We ran PET-MAD-S 1.6 (machine-learned potential) on rhombohedral Ti2Ru3P2 in R3m, no. 160 and found that its isotropic shear modulus μ (Hill approximation) is 82.09 GPa, its E_VRH is 216.0 GPa, its stiffness matrix element C11 is 322.4 GPa, its stiffness matrix element C12 is 145.1 GPa, its stiffness matrix element C13 is 138.1 GPa and its stiffness matrix element C33 is 275.5 GPa. We ran DFT-r2SCAN on rhombohedral ordered Cd0.25Zn0.75S0.75Se0.25 in R3m, no. 160 and found that its formation energy per atom is -0.89 eV/atom. We ran r²SCAN+rVV10 on Heusler MnRh2Al and found that its average volume per atom is 13.4 Å³ per atom. We ran DFT-HSE06 on MgCuP in P63mc and found that its calculated energy gap is 0.99 eV.